1. Ni₆InSb (P6̄m2, no. 187), neutral antisite In on the Ni sublattice (In(Ni)) (site 2 of 2), 24-atom simulation cell: HSEsol density of states within about 0.4 eV of the Fermi level 0.408 states/eV per atom
2. Hf₃Ir₅B₂ (P4/mbm, no. 127): DFT-HSE06 density of states within about 0.4 eV of the Fermi level 0.199 states/eV per atom
3. Ti₆SnPb (Amm2, no. 38): DFT (LDA) density of states within about 0.4 eV of the Fermi level 1.241 states/eV per atom
4. ZrTa2NbN4 (P-6m2): AM05 density of states within about 0.4 eV of the Fermi level 0.251 states/eV per atom